Zr₃Fe₄Sn₄ (Pnma) by DFT (r2SCAN) -> Fermi-level density of states 0.46 per eV per atom
Ti₃TaMn₄ (Pmmm) by DFT (r2SCAN) -> stiffness coefficient c44 96.6 GPa, stiffness coefficient c55 57.2 GPa, stiffness coefficient c66 58.2 GPa
Tl₂Ni₃PtSe₆ (P-3m1) by DFT (r2SCAN) -> formation energy from the elements -0.43 eV atom⁻¹
La₇Rh₄Pd (Cm) by DFT (r2SCAN) -> La 5d electron count per atom (filled states) 2.0, mean energy of the filled lanthanum 5d states measured from the Fermi level -2.03 eV, La 4f electron count per atom (filled states) 0.2, mean energy of the filled lanthanum 4f states measured from the Fermi level -2.10 eV, Rh 4d electron count per atom (filled states) 8.4, mean energy of the filled rhodium 4d states measured from the Fermi level -2.52 eV
Ti₃SbN (Cmcm) by DFT (r2SCAN) -> unscreened free-electron (Drude) plasma energy 2.48 eV, lowest principal unscreened plasma frequency 1.77 eV, lowest plasmon excitation energy 17.65 eV, LSPR quality factor −ε′/ε″ (λ = 633 nm) 0.07, opaque-surface solar absorptance α_sol 44 %, visible light transmittance of a 10 nm film 28 %
NiPd₅ (P4/mmm) by DFT (r2SCAN) -> L* (CIELAB colour) 87, CIELAB a* 1, b* (CIELAB color) 4, colour coordinate C* (CIELAB) 4
Nb₂RhAl₃ (P6₃/mmc) by DFT (r2SCAN) -> bulk modulus 175 GPa
MgCdGe₂As₄ (I-4) by r2SCAN+rVV10 -> electron DOS effective mass 0.071 mₑ, effective conduction band density of states (300 K) 4.8e+17 cm^-3, energy separation to the next conduction band 0.75 eV, m_h 0.36 mₑ, DOS effective mass m*_DOS (holes) 0.41 mₑ, effective density of states in the valence band at 300 K 6.6e+18 cm^-3